DD-r2SCAN run on zincblende BN, Fe atom occupying a B lattice site, total magnetic moment 5 μB for q = 0 and 4 μB for q = -1 finished: charge-state transition level (0/1−) referenced to the VBM = 3.74 eV, charge-state transition level (0/1−) under the CBM = 2.94 eV
RPBE run on Cu-for-Si substitution at the (101) twin boundary of MnP-structure NiSi, 0.99 solute atoms/nm² (remark: not checked against measurements; a lower structure may exist) finished: most-stable-site segregation energy, bulk NiSi same-site reference, negative when bound = -0.12 eV
rev-vdW-DF2 run on bare Ru(0001), band of the rock of CH3 bonded to N (mixed with the antisymmetric N-C stretch of CH3 bonded to N; the 2nd highest in wavenumber of 4 such; 10 modes per cell) at the reacting site after the step Hf(NMe2)4 → Hf(NMe2)3* + NMe2*, 1.0 nm² cell (remark: such values missed their lab check in r2SCAN+rVV10; the product may have lower forms) finished: intensity-weighted mean harmonic frequency = 1057 cm⁻¹
HSE06 hybrid DFT run on periclase (MgO), C atom occupying an O lattice site, using elemental reference phases for the atomic chemical potentials (remark: an unsure finite-size correction; not checked against measurements) finished: formation energy in the +6 charge state with the Fermi level at the valence band maximum = 1.44 eV
HISS run on extra hydrogen atom in an interstitial position near the boundary between Al₂O₃ (amorphous) and In₂O₃(001) (bixbyite), 2.6 Å into the bixbyite In2O3 from interface 2, bonded to 1 O at charge +1, bonded to 1 Al + 1 In at charge -1, Fermi level at the VBM of bixbyite In2O3, against H2 molecules (remark: one site in one model; not converged with the cell's size; its depth differs with its charge; not checked against measurements) finished: E_f (q = -1) = 4.65 eV
HSE06 on r2SCAN geometries run on amorphous Ga-Zn-O with Ga:Zn = 1:1, O atom (bonded to 2 Ga and 1 Zn; 3.03 Å from the defect) at interstitial H (charge -1; as H on metal; nearest metals Zn at 1.6 Å, Zn at 1.6 Å, Ga at 2.7 Å, Ga at 3.0 Å and Ga at 3.4 Å) (remark: such values missed their lab check; a learned potential made the glass; usually not the lowest form at this charge; includes a lasting rearrangement of the glass) finished: ¹⁷O QCC (C_Q) = 5.31 MHz
RPBE run on B-for-Si substitution at the Ti(0001)/Si-terminated CoSi₂(111) CSL interface, Γ = 1/0.86 atoms/nm², 7:12 interface supercell, twisted by 10.9°, Ti lattice strained -2.2% and -2.2% (remark: the same calculation in r2SCAN missed its lab check; an idealized interface, with no sites tried inside the Ti; the partner has distorted; the fracture surfaces are metastable; may depend strongly on the coverage; the interface was relaxed in a higher electronic state; the conductor would break within itself first) finished: change in ideal work of separation per segregant atom, Rice-Wang thermodynamic model, segregant on the Ti fracture surface (negative if embrittling) = 0.95 eV
RPBE run on diffusion of the pair of substitutional Mg and a vacancy on Cu sites along the Σ5 (310)[001] symmetric tilt grain boundary in θ-CuAl2 (remark: not checked against measurements; the defect's lowest form includes an antisite, and might come apart) finished: E_seg relative to the same defect in bulk CuAl₂ (negative = bound) = -0.47 eV
rev-vdW-DF2 run on Ti(CH3NCH2)(N(CH3)2) adsorbed on Al-terminated Al3Ti(110) precovered with 8.6 C per nm², surface cell area 1.4 nm² (remark: the surface itself rearranges; the layer rearranges into a higher form than its reference, and a lower one may exist; the layer has a lower arrangement that the search missed; may include a further rebuilding of the surface) finished: closest Ti(ads)–Al(surf) contact = 2.58 Å, closest C(ads)–Al(surf) contact = 2.04 Å, closest N(ads)–Al(surf) contact = 1.93 Å, longest intra-adsorbate Ti-N bond length = 2.23 Å, longest intra-adsorbate C-N bond length = 1.49 Å
r2SCAN meta-GGA run on Ru2Al3 (space group I4/mmm), Bi migration by the vacancy mechanism, starting from Bi on Ru's site and a vacancy of Ru, whose lowest pair has Bi moved to Al's site finished: QTAIM charge of Bi in the ground-state configuration = -0.60 e, magnetic moment of Bi in the lowest-energy state = 0 Bohr magnetons, relaxation volume in the lowest-energy state = 13.2 Å3, shortest Bi–Ru interatomic distance in the most stable configuration = 2.59 Å, shortest Bi–Al interatomic distance in the most stable configuration = 2.72 Å
r2SCAN+rVV10 run on vacancy-compensated Ba-doped Hf₀.₅Zr₀.₅O₂ (monoclinic, P21/c) with 6.25% Ba on cation sites and 3.12% vacancies on O sites, film constrained in plane to the (001) net of the polar phase, biaxially strained by 0%, own lowest-energy orientation, alloy modeled by one Hf₁₅Zr₁₅Ba₂O₆₂ SQS finished: mean Z* of Ba = 2.88 e, mean Z* of Hf = 5.15 e, mean Z* of Zr = 5.20 e, mean Z* of O = -2.60 e
HSE06+D3(BJ)//r2SCAN+rVV10 run on single Al adatom on 4H-SiC(0001) with one H bonded to each top Si atom (remark: the same calculation in r2SCAN+rVV10 missed its lab check on metal adatoms) finished: energy of adsorption from the free atom (negative for stable adsorption) = -0.561 eV
PBEsol on HSE06 geometries run on HfO₂/SiO₂ dielectric stack on the (001) surface of Si₀.₇₅Ge₀.₂₅ constrained in plane to the Si lattice constant, O vacancy with added F (charge -1; 0.6 Å into the amorphous SiO2 from the Si0.75Ge0.25/SiO2 interface at the channel's upper face; nearest its centre are F at 1.0 Å, Si at 1.0 Å and Si at 2.0 Å) in a stack (remark: atoms' shifts narrowly missed their lab check; one small model of the interface; the alloy is an ordered stand-in) finished: initial-state Si 2p BE with the defect minus that without it, for one atom 3.5 Å from the defect center = -0.52 eV, initial-state Si 2p BE shift due to the defect for the atom with the 3rd highest of 3 distinct values 3.6 Å from its center = -0.45 eV, defect-induced Si 2p core-level binding energy shift (initial-state approximation, single atom at 3.6 Å from the defect centre, 2nd highest in value of 3 groups there) = -0.36 eV, defect-induced initial-state Si 2p binding-energy shift for one atom 3.6 Å from the defect center (highest value among 3 site types at that distance) = -0.18 eV, initial-state O 1s BE with the defect minus that without it, for one atom 3.7 Å from the defect center = -0.16 eV, initial-state Si 2p BE with the defect minus that without it, for one atom 3.9 Å from the defect center = -0.25 eV
rev-vdW-DF2 run on the reaction Si3H8* → SiH3SiH2* + SiH3* on Si-terminated tetragonal MoSi2(112) precovered with 9.7 CO per nm², 1.24 nm² cell (remark: this method missed its lab check on clean surfaces' barriers; the layer has a lower arrangement that the search missed; the surface itself rearranges; counts from the reactant's rearranged layer; may include a further rebuilding of the surface; only an estimate, as no saddle converged; it binds differently on the clean surface) finished: E_TS(covered) − E_TS(clean), both relative to the gas phase = 2.36 eV
TASK on r2SCAN geometries run on vanadium-doped germanium (Fd-3m) with a substitutional dopant concentration of 3.4×10²⁰ cm⁻³ (0.781 at.%), periodic charge-neutral doping, pristine r2SCAN lattice constants, SOC not included, using the L-valley conduction band edge (remark: not checked against measurements) finished: shift ΔE of the lowest CBM-derived majority-spin level upon doping = 0.026 eV, fraction of the majority-spin conduction-band-edge spectral weight in the lowest of its split levels = 72 %, dopant-induced energy shift of the second-lowest level arising from conduction-band-edge splitting in the majority-spin channel = 0.117 eV, spectral weight of the second-lowest component of the split conduction band edge, spin majority = 17 %
r2SCAN+rVV10//rev-vdW-DF2 run on the reaction Pt(acac)2(g) + 6 O2(g) → Pt(s) + 6 CO2(g) + 4 CO(g) + 7 H2(g), acac: acetylacetonate (remark: this method missed its lab check, putting depositions too far uphill) finished: reaction energy without zero-point or thermal corrections = -17.32 eV, reaction free energy at 200 °C with each gas at 1 bar = -25.08 eV, reaction free energy at 300 °C with each gas at 1 bar = -26.39 eV, reaction free energy at 400 °C with each gas at 1 bar = -27.72 eV
detailed balance with unit sticking on rev-vdW-DF2 run on CH₃Br adsorbed on the Si-terminated HfSi(210) surface (b < c < a) (remark: this method missed its lab check on binding energies) finished: log10 k_des(200 °C) in s⁻¹ = 6.6, log10 k_des(300 °C) in s⁻¹ = 8.0, log10 k_des(400 °C) in s⁻¹ = 9.0
r2SCAN-D4//ωB97X-D3(BJ) run on the gas-phase protolysis MoCp2Cl2 + HI → MoCpCl2I + CpH (remark: the same calculation in ωB97M-V missed its lab check on activation energies) finished: enthalpy change from the isolated reactants to the transition state of step 1 of 2 on the S = 1 surface at 298 K = 82.1 kJ mol⁻¹
LAK ΔSCF on r2SCAN geometries run on amorphous Ga-Zn-O with Ga:Zn = 2:1, Ga atom (with a share of the trapped electrons; neighbours O at 1.85, 1.88 and 1.97 Å; nearest metal Ga at 2.65 Å; 1.42 Å from the defect) at an O vacancy (charge 0; the missing O was bonded to 2 Ga and 1 Zn; nearest metals Ga at 1.4 Å, Ga at 1.5 Å, Zn at 2.1 Å, Zn at 3.1 Å and Ga at 3.1 Å) (remark: not checked against measurements; a learned potential made the glass) finished: core-electron binding energy shift ΔCEBE of Ga 2p from the Ga mean in the defect-free film = -0.37 eV
r2SCAN meta-GGA run on amorphous Ga-Zn-O with Ga:Zn = 1:2, O atom (neighbours Ga at 1.86 Å (which has 5 O), Zn at 1.96 Å (4 O), Zn at 2.00 Å (3 O); 3.05 Å from the defect) at interstitial H (charge -1; as H on metal; nearest metals Zn at 1.7 Å, Zn at 1.8 Å, Zn at 2.7 Å, Zn at 3.0 Å and Zn at 3.3 Å) (remark: not checked against measurements; a learned potential made the glass; usually not the lowest form at this charge; includes a lasting rearrangement of the glass; without the cell's charged background, about 0.2 eV higher per unit of positive charge; with the core hole its sign may differ) finished: initial-state O 1s core-level binding energy shift relative to the O average in the defect-free film = -0.39 eV, change in the atom's initial-state O 1s binding energy on introducing the defect = -0.26 eV
PBE0-D3(BJ) on r2SCAN+rVV10 geometries run on GeS₂ (amorphous), reaction Ge-S + NH3 → Ge-NH2 + H-S of one molecule with one Ge-S bond, attack on Ge bonded to 4 S, cleaving one typical 2.22 Å bond to S that bridges 2 Ge at 100° (remark: not checked against measurements; a learned potential made the glass; other bonds change too) finished: initial-state energy (molecule next to the bond) referenced to the free gas and the bare glass = -0.14 eV
r2SCAN+rVV10 run on clean a-Al₂O₃ slab, Cl atom (bonded to Al of the surface) of reacted SiH2Cl2 (split into ClH2Si (on O) and Cl (on Al)), at a coverage of 0.90/nm² (remark: one small patch, and a learned potential made the glass; other products may be lower) finished: adsorbate–surface Cl–Al bond length = 2.12 Å, vertical distance above the highest heavy atom of the adsorbate-free surface = 1.8 Å
r2SCAN on HSE06 geometries run on anatase TiO₂ (space group I4₁/amd), N–N complex (N_O–N_O), charge -1, spin 1/2, about C1 symmetry, nucleus: O with 3 Ti at 1.92 to 2.00 Å, 2.53 Å from the atom with the most spin (remark: this charge is never the stable one) finished: ¹⁷O quadrupolar coupling constant C_Q = -0.92 MHz, site spin magnetisation (Voronoi-cell integration) = 0.015 electrons
HSE06//r2SCAN+rVV10 run on GeO₂(110) (rutile, initially clean) following 1:2 O-to-Cl exchange of 2.8 O/nm², removal of one surface atom as GeCl4(g), 1.07 nm² surface cell (remark: not checked against measurements; an upper bound; sensitive to the slab's thickness) finished: E_removal (easiest site found, any ligands from the surface) = 1.46 eV